Simulation summary

When niobium-doped c-SrTiO3 (Pm-3m) (Nb on 12.5% of Ti sites, 2.1×10²¹ Nb atoms per cm³) (neutral dopants arranged periodically, fixed undoped r2SCAN cell, without spin-orbit interaction) is calculated with HSE06 on r²SCAN geometries (remark: not checked against measurements; forms that distort the whole host were lower), the VBM shift upon doping, with host-core alignment is -0.175 eV, the spectral weight retained by the valence band edge is 100 %, the percentage contribution of niobium to the valence band maximum (VBM) is 0.0 %, the change in CBM energy due to doping, with the host atom cores as reference is -0.121 eV, the Bloch spectral weight of the CB edge is 79 % and the Nb contribution to the conduction band minimum is 20 %.
When GaAlAs2 (P-4m2) with Si on 3.12% of the As sites (6.8×10²⁰ cm⁻³) (ordered alloy, periodic array of neutral dopants, at the undoped r2SCAN lattice, no spin-orbit coupling) is calculated with LAK on r²SCAN geometries (remark: not checked against measurements), the VBM shift upon doping, with host-core alignment is 0.125 eV, the spectral weight retained by the valence band edge is 94 %, the percentage contribution of silicon to the valence band maximum (VBM) is 5.4 %, the change in CBM energy due to doping, with the host atom cores as reference is 0.056 eV, the Bloch spectral weight of the CB edge is 97 % and the Si contribution to the conduction band minimum is 0.4 %.
We ran LAK on r²SCAN geometries on Ge:Zn (Fd-3m, [Zn] = 3.4×10²⁰ cm⁻³, 0.781% of Ge sites) (periodic charge-neutral doping, pristine r2SCAN lattice constants, SOC not included, using the L-valley conduction band edge) (remark: not checked against measurements) and found that its VBM shift upon doping, with host-core alignment is 0.144 eV, its spectral weight retained by the valence band edge is 87 %, its percentage contribution of zinc to the valence band maximum (VBM) is 3.6 %, its change in CBM energy due to doping, with the host atom cores as reference is 0.040 eV, its Bloch spectral weight of the CB edge is 97 % and its Zn contribution to the conduction band minimum is 0.2 %.
When Te-site-doped CdTe (F-43m) with 4.5×10²⁰ Br atoms per cm³ (3.12% of that sublattice) (periodically arranged neutral impurities, cell dimensions from r2SCAN+rVV10 for the undoped crystal, no spin-orbit interaction) is calculated with LAK on r²SCAN geometries (remark: not checked against measurements), the VBM shift upon doping, with host-core alignment is -0.058 eV, the spectral weight retained by the valence band edge is 96 %, the percentage contribution of bromine to the valence band maximum (VBM) is 0.5 %, the change in CBM energy due to doping, with the host atom cores as reference is -0.118 eV, the Bloch spectral weight of the CB edge is 96 % and the Br contribution to the conduction band minimum is 1.3 %.
When Ga-site-doped GaAs (F-43m) with 3.4×10²⁰ Al atoms per cm³ (1.56% of that sublattice) (neutral dopants arranged periodically, fixed undoped r2SCAN cell, without spin-orbit interaction) is calculated with LAK on r²SCAN geometries (remark: not checked against measurements), the VBM shift upon doping, with host-core alignment is -0.007 eV, the spectral weight retained by the valence band edge is 100 %, the percentage contribution of aluminum to the valence band maximum (VBM) is 0.2 %, the change in CBM energy due to doping, with the host atom cores as reference is 0.014 eV, the Bloch spectral weight of the CB edge is 99 % and the Al contribution to the conduction band minimum is 0.2 %.
When C-doped AlSb (F-43m, 6.25% of Al sites substituted, 1.1×10²¹ cm⁻³) (periodically arranged neutral impurities, cell dimensions from r2SCAN+rVV10 for the undoped crystal, no spin-orbit interaction) is calculated with r²SCAN (remark: not checked against measurements), the VBM shift upon doping, with host-core alignment is 0.018 eV, the spectral weight retained by the valence band edge is 94 %, the percentage contribution of carbon to the valence band maximum (VBM) is 1.2 %, the energy of the minority-spin valence band edge relative to the majority-spin edge is 0.013 eV, the change in CBM energy due to doping, with the host atom cores as reference is 0.003 eV and the Bloch spectral weight of the CB edge is 82 %.
We ran r²SCAN on Ga-site-doped GaP (F-43m) with 7.7×10²⁰ In atoms per cm³ (3.12% of that sublattice) (neutral dopants arranged periodically, fixed undoped r2SCAN cell, without spin-orbit interaction) (remark: not checked against measurements) and found that its VBM shift upon doping, with host-core alignment is 0.015 eV, its spectral weight retained by the valence band edge is 99 %, its percentage contribution of indium to the valence band maximum (VBM) is 1.2 %, its change in CBM energy due to doping, with the host atom cores as reference is 0.021 eV, its Bloch spectral weight of the CB edge is 97 % and its In contribution to the conduction band minimum is 1.8 %.
We ran HSE06 on r²SCAN geometries on carbon-doped c-BN (F-43m) (C on 1.56% of N sites, 1.3×10²¹ C atoms per cm³) (neutral dopants in a periodic supercell, lattice constants fixed at the undoped r2SCAN values, 3m site symmetry, without SOC) (remark: not checked against measurements; another form is close in energy, and other methods may prefer it) and found that its VBM shift upon doping, with host-core alignment is 0.078 eV, its spectral weight retained by the valence band edge is 85 %, its percentage contribution of carbon to the valence band maximum (VBM) is 5.2 %, its energy of the minority-spin valence band edge relative to the majority-spin edge is -0.096 eV, its change in CBM energy due to doping, with the host atom cores as reference is 0.036 eV and its Bloch spectral weight of the CB edge is 100 %.
When germanium-doped c-BN (F-43m) (Ge on 1.56% of N sites, 1.3×10²¹ Ge atoms per cm³) (neutral dopants in a periodic supercell, lattice constants fixed at the undoped r2SCAN values, 3m site symmetry, without SOC) is calculated with LAK on r²SCAN geometries (remark: not checked against measurements; another form is close in energy, and other methods may prefer it), the VBM shift upon doping, with host-core alignment is -0.175 eV, the spectral weight retained by the valence band edge is 84 %, the percentage contribution of germanium to the valence band maximum (VBM) is 1.4 %, the energy of the minority-spin valence band edge relative to the majority-spin edge is 0.026 eV, the change in CBM energy due to doping, with the host atom cores as reference is 0.000 eV and the Bloch spectral weight of the CB edge is 98 %.
When GaSb (F-43m) with Mg on 6.25% of the Ga sites (1.1×10²¹ cm⁻³) (periodic array of neutral dopants, at the undoped r2SCAN+rVV10 lattice, no spin-orbit coupling) is calculated with HSE06 on r²SCAN geometries (remark: not checked against measurements), the VBM shift upon doping, with host-core alignment is 0.090 eV, the spectral weight retained by the valence band edge is 98 %, the percentage contribution of magnesium to the valence band maximum (VBM) is 0.5 %, the change in CBM energy due to doping, with the host atom cores as reference is 0.139 eV, the Bloch spectral weight of the CB edge is 86 % and the Mg contribution to the conduction band minimum is 0.2 %.
We ran HSE06 on r²SCAN geometries on GaN (space group P63mc) doped with 1.2×10²¹ cm⁻³ Al (2.78% of the Ga sublattice) (neutral dopants arranged periodically, fixed undoped r2SCAN cell, without spin-orbit interaction) (remark: not checked against measurements) and found that its VBM shift upon doping, with host-core alignment is -0.018 eV, its spectral weight retained by the valence band edge is 99 %, its percentage contribution of aluminum to the valence band maximum (VBM) is 0.3 %, its change in CBM energy due to doping, with the host atom cores as reference is 0.024 eV, its Bloch spectral weight of the CB edge is 100 % and its Al contribution to the conduction band minimum is 0.5 %.
We ran TASK on r²SCAN geometries on B-doped InP (F-43m, 6.25% of In sites substituted, 1.2×10²¹ cm⁻³) (periodically arranged neutral impurities, cell dimensions from r2SCAN+rVV10 for the undoped crystal, no spin-orbit interaction) (remark: not checked against measurements) and found that its VBM shift upon doping, with host-core alignment is 0.001 eV, its spectral weight retained by the valence band edge is 91 %, its percentage contribution of boron to the valence band maximum (VBM) is 0.6 %, its change in CBM energy due to doping, with the host atom cores as reference is -0.305 eV, its Bloch spectral weight of the CB edge is 90 % and its B contribution to the conduction band minimum is 4.4 %.